r²SCAN predicts that Fe_C in 3C-SiC (q = +2, 2 unpaired spins, Fe relaxed into an interstitial-vacancy-like geometry) has a Fe–Si distance for the 3 nearest Si atoms among the neighbors of Fe and of its initial site of 2.15 Å, a k_stretch(Fe–Si) for the 3 nearest Si neighbouring Fe or its starting site of 12.7 eV/Å², a Fe–C distance for the 3 nearest C atoms among the neighbors of Fe and of its initial site of 2.30 Å, a k_stretch(Fe–C) for the 3 nearest C neighbouring Fe or its starting site of 1.9 eV/Å², a Fe–Si distance (4th nearest Si among the neighbors of Fe and of its original site) of 2.80 Å and a stretching constant k(Fe–Si) for the 4th nearest Si among atoms neighboring Fe or its starting site of -1.0 eV/Å².